Computed values

Within r²SCAN molecular dynamics, the recoil ejection of W from the surface of bare WC(0001), ending in W (kick along the outward normal to the W atom, which has 3 W-C bonds to the surface and is outermost, 0.88 nm² cell at 0 K, one trajectory after a recoil of 13.21 eV) is found to have a kinetic energy of the tungsten atom's motion normal to the surface at 173.84 fs into the trajectory of 0.93 eV, a kinetic energy of the tungsten atom's motion normal to the surface at 231.03 fs into the trajectory of 0.56 eV and a kinetic energy of the tungsten atom's motion normal to the surface at 303.81 fs into the trajectory of 0.37 eV.